Ag₄SnP₁₀ [#160] was studied in r2SCAN, where its V/N equals 20.2 A^3/atom.
Ba₂CaIn₂P₄ [#12] was studied in r²SCAN+rVV10, where its V/N equals 26.8 A^3/atom.